Calculated properties

| Compound | Space group | Theory | Average volume per atom [Å³/atom] |
|---|---|---|---|
| Cu5 In1 | P-6m2 | LDA | 13 |